{"compound": "bare Ru(0001)", "system": "reaction HfCl4 → HfCl3* + Cl* at a full inhibitor layer of methanethiol (bound by MeSH → CH3S* + ½ H2; 6.3 per nm²), less one molecule per cell,, 1.57 nm² cell", "method": "r2SCAN+rVV10", "remark": "not checked against measurements; the inhibitors move aside, over an unknown barrier", "E(adsorbed products) − E(separated reactants) [eV]": -1.78}
{"compound": "the reaction CH3Br* → CH3* + Br* on Mo(110)", "method": "optB88-vdW//rev-vdW-DF2", "remark": "not checked against measurements", "reaction energy for separately adsorbed reactants and products [eV]": -2.36}
{"compound": "a-SiO₂ with a free-OH surface coverage of 1.4 groups/nm²", "system": "etch step (*O)3SiF + HF(g) → (*O)2SiF2 + *OH (HF breaking the Si-O back bond), 1.45 nm² slab cell, reaction at the Si with starting bonds of 1.58 Å to F and 1.63, 1.63 and 1.65 Å to O, of which the 1.65 Å one is cleaved", "method": "rev-vdW-DF2//r2SCAN+rVV10", "remark": "not checked against measurements; one patch of a glass that a learned potential made; one site of one small amorphous model; other bonds change too; the surface is metastable, as it has a lower form", "energy change on forming the product from the separated reactants [eV]": -1.83}